At the r²SCAN level, tetragonal cobalt sulfide Co<sub>4</sub>S<sub>5</sub> (space group I-4, no. 82) shows a density ρ of 3.98 g/cm3, an E<sub>compound</sub> − E<sub>competing</sub> phases of 180 meV per atom, an energy of cohesion of 4.10 eV/atom and a DOS at E<sub>F</sub> of 0.72 per eV per atom.

According to r²SCAN, tetragonal barium magnesium zinc antimonide BaMgZnSb<sub>2</sub> (space group I-4m2, no. 119) has a density ρ of 5.35 g/cm3, an E<sub>compound</sub> − E<sub>competing</sub> phases of 41 meV per atom and an energy of cohesion of 2.84 eV/atom.